First-principles data

GGA-PBEsol gives SrSe2 in I4/mmm a hole mass (harmonic mean over directions) of 0.636 m_e.

HSE06@PBE predicts that a 2D sheet of BiSbSeTe2 (two layers, turned 180°, Te over Bi) has a theoretical band gap of 0.75 eV.

PET-OMat-S (machine-learned potential) gives RuPtNi2Si4 in Pm (1 + 1 superlattice) an energy of formation of -0.55 eV per atom.

rVV10 gives Na6BiP in P-6m2 (1 + 1 superlattice) a theoretical band gap of 0.00 eV.

MACE-MPA-0 (machine-learned potential) predicts that La2AlGaO6 in P4/mmm (1 + 1 superlattice) has a bulk modulus of 196 GPa.

r²SCAN+rVV10 predicts that a 2D sheet of InGaSeTe (two layers, turned 180°, Se over a hollow) (remark: doubtful) has an ionization potential of 4.95 eV.

LDA predicts that TiPtSi in F-43m has an energy of formation of -1.00 eV per atom.

LDA gives a 2D sheet of CrSe2 (two layers, parallel, Se over a deeper Se) a work function of 5.77 eV.

MEAM (force field) predicts that MnFe6Co in Amm2 has a shear modulus (Hill average) of 79.43 GPa, a Young's modulus (Hill average) of 207.6 GPa, a Poisson's ratio (Hill average) of 0.307, a longitudinal speed of sound in a polycrystal of 5.977 km/s, a transverse speed of sound in a polycrystal of 3.156 km/s and an elastic Debye temperature of 462.9 K.

GGA-PBEsol predicts that ScInO3 in P3m1 (3 + 3 superlattice) has an energy of formation of -2.54 eV per atom.

PBE+D3(BJ) gives Zr2SSe3 in P3m1 an energy of formation of -1.42 eV per atom.

PBE+D3(BJ) predicts that a 2D sheet of ScBiSe2Te (two layers, parallel, Te over Sc) (remark: doubtful) has an electron affinity of 5.96 eV.